Simulation summary

aqueous [TaO(C6H5O7)(OH)2]²⁻ ion, distorted octahedral, singlet, ligand bound by 1 alcohol O and 2 carboxyl O, protonated at carboxyl O; ligand, in any protonation state: citrate
functional: ωB97M-V/SMD//B3LYP-D4 with no outer waters
Wiberg bond order between tantalum and the ligand's alcohol oxygen: 0.58
smallest Wiberg bond index for carboxy O atoms bound to Ta: 0.28
highest Ta–O(carboxyl) Wiberg bond order: 0.42
Ta–O(oxo) WBI: 1.64
minimum Ta–OH Wiberg bond order: 0.80
greatest Wiberg bond index from Ta to a hydroxido ligand: 0.81